compound & space group & system & functional & remark & result \\
\hline
substitutional N$_{2}$ on the Se site in a freestanding 2H-MoSe$_{2}$ monolayer & - & - & HSE06 & - & ground-state charge for electron chemical potential at midgap 0.00 e; most positive stable charge state 1 e; lowest thermodynamically stable charge state -1 e \\
Cu & Fm$\bar{3}$m & Si_Cu-H_i pair, 108-site supercell, 3.99 Å apart, sharing 1 host neighbour, H beside 6 Cu & r2SCAN & - & V$_{rel}$(pair) − ΣV_rel(isolated defects) -0.2 Å³; maximum host-atom displacement 0.06 angstrom; Bader charge on Si 0.11 e; shortest Si-Cu interatomic distance 2.50 angstrom; off-center displacement of Si 0.02 angstrom; Bader charge on H -0.28 e \\
fluorinated anatase TiO$_2$(101), with 10.3 F per nm² & - & reaction TiCl* + F* + SiCl4(g) → TiCl2* + SiFCl3(g) at a top Ti atom (originally bonded to 4 O and 2 F), 1.16 nm² cell & HSE06-D3(BJ)//r2SCAN+rVV10 & not checked against measurements; a state may be metastable & ligand-uptake reaction energy -0.23 eV \\
amorphous HfO2 with 6.7 OH per nm² & - & reaction SiMe3Cl → SiMe3* + Cl* (SiMe3Cl = chlorotrimethylsilane), 1.19 nm² cell & optB88-vdW//r2SCAN+rVV10 & r2SCAN+rVV10 missed its lab check on barriers; a lower path may exist; one patch of a glass that a learned potential made & reaction barrier from the adsorbed state 1.03 eV; E$_{TS}$ − E(separated reactants) 0.09 eV \\
gas-phase dissociative ionization e⁻ + Al(NMe2) → Al⁺ + NMe2 + 2 e⁻ & - & - & CCSD(T)//ωB97X-D3(BJ) & not checked against measurements & minimum energy thermochemically required for the reaction at 0 K 9.77 eV \\
β-Si3N4(0001) with 6.0 F and 6.0 NH per nm² & - & surface N atom (bonded to H and 2 Si; 1.3 Å below the surface's top heavy atom; one of 9 alike) & HSE06 ΔSCF on r2SCAN+rVV10 geometries & its lab check passed, but had no case like this & vacuum-referenced N 1s core-level binding energy calibrated against one experimental peak 403.33 eV; N 1s BE shift from the substrate signal 0.53 eV \\
O at the Ru(0001)/bcc Ta(110) coincidence interface & - & one solute atom per 0.76 nm², matched at 6:5 surface cells, rotated by 19.5°, Ta strained by 0.2% and -1.8% & RPBE & the same calculation in r2SCAN missed its lab check; an idealized interface, with no sites tried inside the Ta; the conductor would break within itself first & ΔW$_{sep}$ per solute atom (Rice-Wang), solute on the Ru fracture surface, negative for embrittlement 0.24 eV \\
(111) surface of silicon with every outermost atom terminated by a single hydrogen atom & - & etch step (*Si)3Si• + CF4(g) → (*Si)3SiF + CF3(g) (the dangling bond taking F from CF4), 1.15 nm² cell & r2SCAN+rVV10 & - & difference in outward supercell dipole between the transition state and the starting surface (TS minus surface) 0.16 e Å; transition-state Hirshfeld charge of the reacting silicon atom 0.08 e; transition-state Hirshfeld charge of the reacting carbon atom 0.33 e; transition-state Hirshfeld charge of the reacting fluorine atom -0.16 e; outward dipole difference per cell, μ$_{final}$ − μ$_{initial}$, between the surfaces after and before the step, with any gaseous product desorbed -0.12 e Å \\
H2S adsorbed on bare bixbyite Y2O3(111) & - & coverage 0.52 per nm², intact & RPA+rSE@PBEsol//r2SCAN+rVV10 & not checked against measurements; at best metastable, as a reacted form is lower in r2SCAN+rVV10 & binding energy to the surface (negative if bound) -0.35 eV \\
amorphous In-Zn oxide (In:Zn = 1:5) & - & Zn atom (bonded to 4 O; 3.99 Å from the defect) (the lower in shift of 2 such) at interstitial H (charge -1; as H on metal; nearest metals Zn at 1.6 Å, Zn at 1.7 Å, Zn at 2.7 Å, Zn at 2.7 Å and Zn at 2.8 Å) & r2SCAN & not checked against measurements; a learned potential made the glass; usually not the lowest form at this charge; without the cell's charged background, about 0.2 eV higher per unit of positive charge; with the core hole its sign may differ & initial-state Zn 1s binding energy relative to the average for zinc in the defect-free film 0.15 eV; initial-state zinc 1s core-electron binding energy minus that of the same atom without the defect -0.17 eV \\
zinc-blende GaAs & F-43m & Ti on Ga's site, in its lowest form at each charge & DD-r2SCAN & - & relaxation volume at charge -1, Fermi level at the top of the valence band 8.0 Å³; relaxation volume at charge -1, Fermi level at the bottom of the conduction band -10.3 Å³; strain derivative of the defect formation energy, dE_f/dε, for biaxial tension in the (001) plane, q = -1, E$_F$ at the VBM -43 meV/%; strain derivative of the defect formation energy under uniaxial tension along [110], charge state -1, Fermi level at the VBM -21 meV/% \\
W (110), bare & - & reaction [C2H5O]* + HfI4 → I* + [C2H5O]HfI3 at a full inhibitor layer of ethanol (bound by EtOH → C2H5O* + ½ H2; 6.7 per nm²), less one molecule per cell,, 1.48 nm² cell & rev-vdW-DF2//r2SCAN+rVV10 & not checked against measurements; a lower path may exist; from a constrained structure, not a true saddle; the reference layer relaxed to a lower form; the top may be a constrained point on the way into the layer & E$_{TS}$ − E(separated reactants) 1.46 eV \\